Simulation summary

We ran HSE06 on MgSnTeO6 [P321] and found that its calculated bandgap energy is 4.07 eV.

When KPbFe2I8 [P1] is calculated with r2SCAN+U+rVV10, the calculated bandgap energy is 1.16 eV.

When Li5V7O12 [P1] is calculated with r2SCAN+U, the calculated bandgap energy is 0.54 eV.

We ran HSE06 on AlCuCoV [#216] and found that its calculated bandgap energy is 0.10 eV.

We ran r²SCAN on Y3Ce5N8 [#166] and found that its calculated bandgap energy is 0.00 eV.

When IrGdSr2O6 [#12] is calculated with HSE06, the calculated bandgap energy is 0.77 eV.

We ran HSE06 on Ag2SrSe2 [#164] and found that its calculated bandgap energy is 1.50 eV.

We ran HSE06 on BeRaSiO4 [#8] and found that its calculated bandgap energy is 5.79 eV.

We ran GW (G0W0 from r2SCAN) on OsMg2BaH8 [#131] and found that its calculated bandgap energy is 3.89 eV.

When La2MgGa3 [Fmmm] is calculated with r²SCAN, the calculated bandgap energy is 0.00 eV.

We ran r2SCAN+rVV10 on Sr3PoSe2 [#164] and found that its calculated bandgap energy is 1.76 eV.

When CeRaN2 [#194] is calculated with HSE06, the calculated bandgap energy is 1.51 eV.

When TiGdBa3S6 [#167] is calculated with HSE06, the calculated bandgap energy is 1.99 eV.

We ran HSE06 on BiYbSr2Na3As2 [#38] and found that its calculated bandgap energy is 0.88 eV.

When C10H7BrN2 [#14] is calculated with HSE06, the calculated bandgap energy is 4.02 eV.

When quadruple perovskite Mn4Cu3BiO12 is calculated with HSE06, the calculated bandgap energy is 0.00 eV.